Computed values

crystal  case  theory  remark  result
reaction TiI4* + SiI3* → TiI3* + SiI4* on Si-terminated C49-TiSi2(021) (axes a < c < b)  -  harmonic transition-state theory on RPBE//rev-vdW-DF2  close to its periodic image, so may depend on the cell's size; further bonds break past the saddle  log10 of the backward rate constant in s⁻¹ (300 °C, per site at unit coverages) 9.1
SiHI* → SiI* + H* step on the Ni-terminated δ-Ni2Si(100) slab (axes b < a < c)  -  harmonic transition-state theory on rev-vdW-DF2  this method missed its lab check on barriers; a bond is so stretched that an adsorbate may be little more than its pieces  log10 of the backward rate constant in s⁻¹ (300 °C, per site at unit coverages) 12.3
C–H activation step C5H6(a) → C5H5(a) + H(a) on the Al-terminated (110) facet of Al3Ta  -  harmonic transition-state theory on RPBE//rev-vdW-DF2  a lower minimum than the products' lies just after the saddle  log10 of the backward rate constant in s⁻¹ (300 °C, per site at unit coverages) 6.1
surface reaction Si2H6_ads → SiH3SiH2_ads + H_ads on Mo(110) with 10.7 × 10¹⁴ cm⁻² of preadsorbed F  1.12 nm² surface supercell  harmonic transition-state theory on rev-vdW-DF2  this method missed its lab check on clean surfaces' barriers; the layer rearranges into a higher form than its reference, and a lower one may exist; the layer has a lower arrangement that the search missed  log10 of the backward rate constant in s⁻¹ (300 °C, per site at unit coverages) -6.2
reaction AlH2(iPr-amd)* → AlH(iPr-amd)* + H* on Al/Co-terminated CoAl(110)  iPr-amd: N,N'-diisopropylacetamidinate  harmonic transition-state theory on r2SCAN+rVV10//rev-vdW-DF2  the same calculation in rev-vdW-DF2 missed its lab check on barriers; the slab's lower magnetic state isn't used  log10 of the backward rate constant in s⁻¹ (300 °C, per site at unit coverages) 12.4; log10 of the reaction probability per collision from the gas (300 °C) 0.0
the reaction Al(C2H5)3Cl* + TiCl3* → Al(C2H5)2Cl* + Ti(C2H5)Cl3* on Al-terminated γ-TiAl(110)  -  harmonic transition-state theory on RPBE//rev-vdW-DF2  the barrier may be too low, as DFT didn't follow the whole path  log10 of the backward rate constant in s⁻¹ (300 °C, per site at unit coverages) 5.2
*HCO → *CO + *H over Ru(10-15)  -  harmonic transition-state theory on rev-vdW-DF2  this method missed its lab check on barriers  log10 of the backward rate constant in s⁻¹ (300 °C, per site at unit coverages) 6.1
AlClI2* dissociation to AlI2* + Cl* on the NiAl(110) surface exposing both Al and Ni  -  harmonic transition-state theory on r2SCAN+rVV10//rev-vdW-DF2  the same calculation in rev-vdW-DF2 missed its lab check on barriers  log10 of the backward rate constant in s⁻¹ (300 °C, per site at unit coverages) 10.2; log10 of the reaction probability per collision from the gas (300 °C) 0.0